WC run on tetragonal Au1 Hf1 in P4/nmm, on the lattice of TaAu finished: mean density of states in a window of roughly ±0.2 eV centred on EF = 0.606 states/eV per atom